Simulation summary

formula	symmetry	case	method	remark	result
rhombohedral CaIn2 intermetallic	#166	-	MN15-L	-	N(E) within ~0.2 eV of EF 0.454 states/eV per atom; Fermi velocity averaged over the Fermi surface 7.150 10⁵ m/s
CoNi3Cu2	P-3m1	-	EAM (force field)	without LO-TO splitting	top zone-centre optical mode 308 cm⁻¹
tetragonal Mg4Ta2Pd3Ir3 intermetallic	#123	-	HSE06	-	compression modulus 136 GPa
trigonal TeP2O6F2	#147	ε_biax = +1% in the (0001) plane	HSE06+D3	-	computed E_gap 5.05 eV